formula  space group  system  method  theoretical E_LUMO − E_HOMO [eV]
orthorhombic Ag2O3  Fdd2  substitutional Se impurity at the Ag site, 25% Se doping  GGA-PBEsol  0.000